First-principles data

According to LAK on r2SCAN geometries, an O atom (neighbours Ga at 1.85 Å (which has 4 O), In at 2.16 Å (6 O), In at 2.24 Å (6 O), Zn at 2.30 Å (4 O); 2.74 Å from the defect) at interstitial H (charge 0; as H on metal; nearest metals Zn at 1.8 Å, In at 2.7 Å, In at 3.0 Å, Zn at 3.4 Å and Zn at 3.5 Å) in underdense amorphous InGaZnO₄ of density 5.24 g/cm³ (remark: a learned potential made the glass; this form is never the stable one in HSE06) has an isotropic hyperfine interaction constant of the ¹⁷O nucleus of -21.9 MHz, a principal ¹⁷O HFCC (smallest in magnitude) of -10.8 MHz, an intermediate-magnitude principal component of the oxygen-17 hyperfine interaction of -11.2 MHz and a ¹⁷O hyperfine coupling A_zz (largest-magnitude principal value) of -43.6 MHz.